DFT results

At the HSE06 ΔSCF on r²SCAN+rVV10 geometries level, a C atom (in C8H10O2Ru; bonded to 3 H and C; one of 2 alike) of the adsorbed product of the step Ru(dmbd)(CO)3 → Ru(dmbd)(CO)2* + CO (dmbd = 2,3-dimethylbutadiene) on hydroxylated monoclinic HfO₂(1̄11) surface (2.3 terminal OH/nm², 2.3 bridging OH/nm²) (coverage 0.76 × 10¹⁴ cm⁻²) (remark: not checked against measurements; the product may have lower forms) shows a core-level C 1s binding-energy shift (relative to C bonded to 3 H and C in gaseous Ru(dmbd)(CO)3) of -1.13 eV.
At the PBEsol ΔSCF on r²SCAN+rVV10 geometries level, a C atom (in C4H10AlO3; bonded to 2 H, O and C) of the adsorbed product of the step O-AlEt2* + O3 → O-AlEt(CH2CH2-OOOH)* (earlier: AlEt3 monomer binds at O-H and loses Et as C2H6) on α-cristobalite SiO2(101) with 4.9 single silanols per nm² (coverage 0.61 per nm²) (remark: not checked against measurements; the product may have lower forms) shows a core-level C 1s binding-energy shift (relative to C bonded to 3 H and C in gaseous AlEt3) of 1.16 eV.